crystal	symmetry	system	theory	remark	result
the Si vacancy on Si/Zr-terminated C49 ZrSi2(001)	-	ideal cut	r²SCAN	not checked against measurements; this ideal face wouldn't be stable in equilibrium	300 °C effective formation energy referred to the bulk crystal at stoichiometry 0.89 eV
CH3C(O)CHCCH2 adsorbate on the Al/Sc-terminated Al3Sc(111) facet	-	-	rev-vdW-DF2	-	nearest surface Al distance from adsorbate C 2.03 Å; nearest surface Sc distance from adsorbate C 2.27 Å; nearest surface Al distance from adsorbate O 1.89 Å; nearest surface Sc distance from adsorbate O 2.15 Å; max. C-C bond length (adsorbate) 1.54 Å; d(C–O) in the adsorbate 1.38 Å
(10-10) face of beta-Si3N4 carrying 4.5 NH2 and 4.5 NH groups per square nanometer	-	etch step (*N)3Si(NH2) + HF(g) + NH3(g) → (*N)3SiF + NH3(g) + NH3(g) (HF replacing NH2, with NH3 as the proton's relay), 1.32 nm² supercell	rev-vdW-DF2//r2SCAN+rVV10	r2SCAN+rVV10 missed its lab check on barriers	activation barrier (from an intermediate) 0.81 eV; E_TS (relative to separated reactants) -0.61 eV; backward barrier from the surface-bound products 1.01 eV; overall reaction barrier, taken as the greatest climb from any state to a later one on the energy profile including desorption 0.81 eV
W_6 cluster on the clean α-Al2O3(0001) surface	-	unreacted with the surface	HSE06+D3(BJ)//r2SCAN+rVV10	the same calculation in r2SCAN+rVV10 missed its lab check; the flat form isn't level	energy of the heaped or upright form less the flat-lying form -0.11 eV
polar o-HfO2 with 6.25% of the cations replaced by Ti	-	(001) layer under equibiaxial strain of -2%, one Hf30Ti2O64 special quasi-random cell, domain-wall-free switching with interchange of spacer and polar sublayers	r²SCAN	the same calculation in r2SCAN+rVV10 missed its lab check; real films switch at far lower fields	homogeneous-switching coercive field from the path's steepest slope, forward 19.8 MV/cm; intrinsic coercive field from max. dE/dP along the path, backward switching 20.0 MV/cm
fcc Cu Σ3(112)[1-10] symmetrical tilt grain boundary with S solute	-	solute concentration at the boundary of 1 atom/0.63 nm²	RPBE	only its sign in r2SCAN was checked against measurements	Rice-Wang change in work of separation per solute atom, solute at its most stable site on either fracture surface (negative if embrittling) -1.85 eV
the gas-phase dissociation Nb(NtBu)(OH)2 → Nb(OH)2 + NtBu	-	-	PBE0-D3(BJ)//ωB97X-D3(BJ)	not checked against measurements	bond dissociation energy D_0 4.99 eV
gaseous AlCl2(dmae)	-	name: dichloro(2-dimethylaminoethoxo)aluminium	PBE0-D3(BJ)//ωB97X-D3(BJ)	not checked against measurements; the ion is at best metastable	vertical detachment energy of the anion 1.58 eV
wurtzite GaN	P63mc	B on Ga's site, charge +1, spin 1/2, about C3v symmetry, nucleus: Ga with 4 N at 1.95 Å, 4.35 Å from the atom with the most spin, mean of 6 alike	r2SCAN on HSE06 geometries	the isotropic part lacks core polarization; in a test radical the isotropic part was over 25% off the all-electron value	⁶⁹Ga isotropic hyperfine coupling -8.07 MHz; b(⁶⁹Ga) (axial hf term, A∥ = a + 2b) 0.88 MHz
the aqueous cleavage of the Si-O bond of Si(OSiH3)3-OSiH3 (a cluster model of SiO2) by acid hydrolysis with H3O⁺	-	3 further explicit waters, etchant at 1 mol/L, associative path	LC-ωPBE-D3(BJ)/SMD//B3LYP-D4	this method missed its lab check; the vibrations don't confirm a saddle; probably too high, as the hydronium must stay beside the bond	free energy of activation ΔG_act (25 °C, max. rise from reactants or any prior minimum) 97.9 kJ mol⁻¹; decadic logarithm of the Eyring–Polanyi rate per bond in s⁻¹ at 25 °C with etchant at 1 mol dm⁻³ -4.4
F⁻ + BF2(NH3)⁺ ion-pair channel of gas-phase BF3(NH3) under electron impact	-	-	ωB97M-V//ωB97X-D3(BJ)	not checked against measurements; a structure keeps a stray imaginary mode	0 K thermochemical limit for the reaction 9.32 eV
bare RuAl(110)	-	C atom (in C14H17Ru; bonded to 2 C and Ru, and to Ru of the surface) of reacted Ru(EtCp)2 (split into C14H17Ru (on Al and Ru) and H (on Ru)), coverage 1.00 per nm²	RPBE ΔSCF on r2SCAN+rVV10 geometries	its lab check passed, but had no case like this; other products may be lower	C 1s XPS peak position on a Fermi-referenced binding-energy scale calibrated with one measured line 284.37 eV
Hf2Si2O5N2 glass	-	reaction Hf-O + H2O → Hf-OH + H-O of one molecule with one Hf-O bond, at one Hf–O bond (2.02 Å) chosen for its low-lying transition state, where the attacked Hf has 3 O and 2 N neighbors and the leaving O has 3 Hf, at 122° and 133° to the bond	r2SCAN on r2SCAN+rVV10 geometries	barely checked against measurements; a learned potential made the glass; other bonds change too; probably about 0.2 eV too low, to judge by coupled cluster on molecules; the search is unsure in glasses with a metal; the attacked bond doesn't fully break	relative TS energy ΔE_TS (w.r.t. the gas-phase reactant and guest-free glass) -0.72 eV; reaction barrier measured from the molecule's most stable state beside the bond 0.82 eV
wurtzite-type AlN with scandium substituted on 16.7% of the cation sites	-	(0001) film, -1% biaxial strain, Al40Sc8N48 SQS cell, homogeneous polarization switching via the h-BN-like structure	GGA-PBEsol	-	½ΔP on switching, c-axis component 128.0 μC/cm2
bare Ru(0001)	-	surface Ru atom (bonded to 9 Ru, and to O of the adsorbate; level with the adsorbate-free surface's top heavy atom; one of 2 alike) beside intact adsorbed acetylacetone (enol), coverage 0.99 per nm²	PBEsol ΔSCF on r2SCAN+rVV10 geometries	its lab check passed, but had no case like this	Ru 3d5/2 XPS peak position on a Fermi-referenced binding-energy scale calibrated with one measured line 279.84 eV; Ru 3d5/2 relative binding energy (substrate line set to zero) -0.15 eV
amorphous In-Ga-Zn oxide (In:Ga:Zn = 4:1:1)	-	O atom (bonded to 3 In and 1 Zn at 2.05 to 2.19 Å), defect-free, quenched sample 3	HSE06 on r2SCAN geometries	such values missed their lab check; a learned potential made the glass	C_Q(¹⁷O) -2.94 MHz
the gas-phase reaction GeH3Br → GeH2 + HBr	-	-	r2SCAN-D4//PBE0-D3(BJ)	not checked against measurements	enthalpy change of the reaction at 298 K 237.4 kJ mol⁻¹
amorphous phase of Cu80Al20	-	melted and then quenched	GGA-PBEsol	one sample is partly crystalline; a learned potential made the glass	DOS at E_F 0.31 states/(eV atom)
CoSi2	Fm-3m	fluorite, under uniaxial compressive stress in the [111] direction	r²SCAN	past the first instability in r2SCAN	elastic strain energy per atom under a compressive strain of 19.3% 571.0 meV/atom; elastic strain energy per atom under a compressive strain of 19.7% 599.1 meV/atom; elastic strain energy per atom under a compressive strain of 20% 617.6 meV/atom; elastic strain energy per atom under a compressive strain of 20.5% 649.4 meV/atom; elastic strain energy per atom under a compressive strain of 21% 680.6 meV/atom; elastic strain energy per atom under a compressive strain of 22% 737.1 meV/atom
H-passivated Si(100)-2×1 with each dimer atom bonded to one H	-	MoO2Cl2 adsorbed on a full inhibitor layer of butylphosphonic acid (bound by BuPO3H2 + H* → PC4H10O3* + H2; 5.1 per nm²), at a gas pressure of 10 Pa, in a 1.18 nm² simulation cell	transition-state theory on rev-vdW-DF2//r2SCAN+rVV10	not checked against measurements; with estimated vibrations	log10 of the equilibrium site occupancy (fraction of sites) by the intact molecule at 400 °C, neglecting reactions -10.5
Ta6S	P-1	structure optimized with r2SCAN, axes chosen so that b > c > a	HSE06 + Boltzmann transport with a constant mean free path	not checked against measurements	three-axis-averaged transverse orbital Δρ/ρ(0) at Bℓ = 100 T nm (ℓ the mean free path) 4.3 %; three-axis-averaged transverse orbital Δρ/ρ(0) at Bℓ = 1000 T nm (ℓ the mean free path) 110 %; three-axis-averaged longitudinal orbital magnetoresistance at Bλ = 100 T·nm 2.5 %; three-axis-averaged longitudinal orbital magnetoresistance at Bλ = 1000 T·nm 43 %
gaseous InMe2(NMe3)	-	name: dimethyl(trimethylamine)indium	ωB97M-V//ωB97X-D3(BJ)	-	energy change of the cation on relaxation from the neutral geometry -1.05 eV; energy change of the anion on relaxation from the neutral geometry -0.48 eV
H2SO4-mediated Si–O bond scission in the SiO2 model cluster SiF3-OSiH3 in water	-	associative mechanism, 3 additional explicit waters, preformed etchant complex at 1 mol/L	LC-ωPBE-D3(BJ)/SMD//B3LYP-D4	this method missed its lab check	free energy of the pre-reaction complex with respect to the isolated reactants at 25 °C 33.8 kJ mol⁻¹; ΔG of the first intermediate (adduct) vs. separated reactants at 25 °C 42.2 kJ mol⁻¹; second-intermediate free energy referenced to the free reactants (adduct, 25 °C) 61.8 kJ mol⁻¹; G(TS3, Si-O breaking) − ΣG(isolated reactants) at 25 °C 69.8 kJ mol⁻¹; relative Gibbs energy of the post-reaction complex (25 °C, separated reactants as zero) 56.0 kJ mol⁻¹
B-Nb2O5	C2/c	C-for-Nb substitution	HSE	the host's gap is unsure; not checked against measurements	(3+/−) charge transition level above the VBM 1.74 eV; (3+/−) charge transition level below the CBM 2.43 eV
AuAl2	Fm-3m	interstitial H (H(i)) diffusion, quantum tunnelling not included	r2SCAN+rVV10 + harmonic transition-state theory on rescaled r2SCAN geometries and vibrations	not checked against measurements; rough, as the barrier is comparable to kT	log10 diffusivity (m²/s, T = 100 °C) -8.1; log10 diffusivity (m²/s, T = 400 °C) -7.9; log10 diffusivity (m²/s, T = 800 °C) -7.8; activation energy for diffusion from the Arrhenius slope at 400 °C 0.03 eV; log10 of the diffusion pre-exponential factor D_0 (m²/s) at 400 °C -7.6
decomposition of adsorbed SiBr2I2 to adsorbed SiBr2I and adsorbed I on the silicon-terminated (10-11) face of hexagonal MoSi2	-	-	harmonic transition-state theory on r2SCAN+rVV10//rev-vdW-DF2	the same calculation in rev-vdW-DF2 missed its lab check on barriers; the surface itself rearranges; no saddle, as the path falls straight to the products	decadic logarithm of the forward rate coefficient in s⁻¹ at 200 °C 10.7; decadic logarithm of the forward rate coefficient in s⁻¹ at 300 °C 11.1; decadic logarithm of the forward rate coefficient in s⁻¹ at 400 °C 11.4; log10 k_b (s⁻¹ per site, unit coverages) at 300 °C -3.1; log10 of the reactive sticking coefficient at 300 °C -1.0
aqueous cleavage of the Si-B bond of SiH2(OH)-BH3⁻ (a cluster model of boron-doped silicon) by water	-	+3 explicit H2O, pure H2O, direct, no adduct	ωB97M-V/SMD//B3LYP-D4	this method missed its lab check; the change with temperature is unreliable	free energy of activation ΔG_act (80 °C, max. rise from reactants or any prior minimum) 155.2 kJ mol⁻¹; log10 of the Eyring rate constant per bond (s⁻¹) in pure water at 80 °C -10.1; free energy of activation ΔG_act (160 °C, max. rise from reactants or any prior minimum) 168.1 kJ mol⁻¹; log10 of the Eyring rate constant per bond (s⁻¹) in pure water at 160 °C -7.3
monoclinic (P21/c) Hf0.5Zr0.5O2 with Dy on 6.25% of the cation sites and compensating vacancies on 1.56% of the O sites	-	stress-free, one quasi-random Hf15Zr15Dy2O63 cell	GGA-PBEsol	not checked against measurements	smallest pseudocubic lattice constant 5.148 Å; median of the three pseudocubic lattice parameters 5.201 Å; long-axis lattice parameter of the pseudocubic cell 5.310 Å
adlayer of dmap on Ni-terminated δ-Ni2Si(100) (axes b < a < c)	-	1.57 nm² cell, dmap: 1-dimethylamino-2-propoxide	rev-vdW-DF2	-	work function at a coverage of 0.6 per nm² 4.03 eV; mean net charge per adsorbate from Bader analysis, coverage 0.6 per nm² -0.67 e; work function at a coverage of 1.3 per nm² 3.43 eV; mean net charge per adsorbate from Bader analysis, coverage 1.3 per nm² -0.69 e; work function at a coverage of 1.9 per nm² 3.01 eV; mean net charge per adsorbate from Bader analysis, coverage 1.9 per nm² -0.72 e
oxidation of the Si–Ge bond in the SiGe cluster model SiF3-GeH3 by HO2⁻ in water	-	extra explicit H2O: 3, etchant: 1 mol/L, reaction type: multistep oxidation	ωB97M-V/SMD//B3LYP-D4	this method missed its lab check	electronic energy change on forming the reactant complex from the isolated reactants -26.5 kJ mol⁻¹; E_elec rel. to isolated reactants (INT, adduct) -118.5 kJ mol⁻¹; electronic energy of the second transition state relative to the separated reactants (Ge-O forms, Si-Ge breaks, O-O breaks and H transfer) -69.9 kJ/mol; E_el(product complex) − E_el(separated reactants) -598.9 kJ mol⁻¹
tetragonal (P42/nmc) HfO2 with uncompensated vacancies on 4.69% of the O sites	-	stress-free, Hf32O61 cell	r²SCAN	not checked against measurements; the tetragonal cell has distorted in this method	smallest pseudocubic lattice constant 5.056 Å; median of the three pseudocubic lattice parameters 5.059 Å; long-axis lattice parameter of the pseudocubic cell 5.188 Å
LaNi2B2C	I4/mmm	r²SCAN geometry	HSE	-	specific Sharvin conductance, (001) plane 0.421 ×10¹⁵ S/m²; specific Sharvin conductance, (100) plane 0.689 ×10¹⁵ S/m²; specific Sharvin conductance, (110) plane 0.685 ×10¹⁵ S/m²; specific Sharvin conductance, (101) plane 0.664 ×10¹⁵ S/m²; specific Sharvin conductance, (111) plane 0.673 ×10¹⁵ S/m²